Calculated properties

We ran r²SCAN+rVV10 on wz-Al<sub>0.67</sub>Sc<sub>0.33</sub>N with a cation-site Lu concentration of 2.08% (cell and ions relaxed to zero stress, single Al<sub>31</sub>Sc<sub>16</sub>LuN<sub>48</sub> SQS cell) and found that its effective coordination number of Al is 4.0, its mean bond length of Al is 1.909 Å, its effective coordination number of Sc is 4.0, its mean bond length of Sc is 2.075 Å, its effective coordination number of Lu is 4.0 and its mean bond length of Lu is 2.138 Å.